Simulation summary

We ran r2SCAN+U on the (010) surface of FeV3O8 [Cm] (ending in FeV3O8 over FeV3O8) and found that its outward displacement of the outermost Fe atoms relative to the slab centre is -0.06 Å.

When an oxygen self-interstitial (Oᵢ) in Cd₃SiO₅ [P4/nmm] is calculated with r2SCAN with HSE06 band edges, the unpaired electron number in the q = +1 state is 1 and the unpaired electron number in the q = 0 state is 0.00.

When B on Si's site next to P on Si's site in β-Si3N4 [P63/m] is calculated with HSE06 hybrid DFT, the metastable (0/−) thermodynamic transition level above the valence band edge is 5.03 eV, the metastable (0/−) thermodynamic transition level below the conduction band edge is 0.75 eV, the metastable (−/2−) thermodynamic transition level above the valence band edge is 3.82 eV, the metastable (−/2−) thermodynamic transition level below the conduction band edge is 1.95 eV, the metastable (2−/3−) thermodynamic transition level above the valence band edge is 5.63 eV and the metastable (2−/3−) thermodynamic transition level below the conduction band edge is 0.14 eV.

We ran r2SCAN meta-GGA on the SrCoGa₄ (101) surface [Pmma] (terminated by Ga over Sr) and found that its WF is 3.67 eV.

We ran DD-RSH-CAM on Nb on Zr's site in Pb2ZrTiO6 [P4mm] (remark: further charges may be stable) and found that its (+/0) thermodynamic transition level above the valence band edge is 3.19 eV and its (+/0) thermodynamic transition level below the conduction band edge is 0.70 eV.

When the Cu₂AlSe₂S (110) surface [Cc] (terminated by Se over Cu) is calculated with r2SCAN meta-GGA, the WF is 5.94 eV.

When Ba₂Cu₂Ga [R3̄m] is calculated with r2SCAN+rVV10, the layer thickness d (between outermost atomic centres) is 5.23 Å, the lattice strain on going from bulk to free-standing monolayer is 0.9 %, the stacking period per layer in the parent crystal is 9.42 Å and the shortest distance between atoms in adjacent layers is 4.05 Å.

We ran r2SCAN meta-GGA on the Co₈Pt₃ (113) surface [C2/m] (terminated by Co₈Pt₃ over Co₈Pt₃) and found that its surface energy γ is 1.93 J/m^2.